KScZr2O6 (I-42m); SevenNet-0 (machine-learned potential); softest optical mode frequency at q = 0 (negative if unstable) -217.4 cm-1
ordered Sn0.25Si0.25Ge0.5O2 (No. 12), C2/m configuration, 33% heteroatomic pairs; MACE-MPA-0 (machine-learned potential); heat of formation -1.97 eV atom⁻¹
ordered SnSe0.5Te0.5 (No. 8), uniaxial strain ∥ [001]: +1.5%, transverse dimensions constant; rSCAN; strain energy per atom 1.509 meV/atom; tension-positive uniaxial stress 1.060 GPa
MoCrBiO6 (No. 102); PBE+U; net spin moment 0.33 μB/atom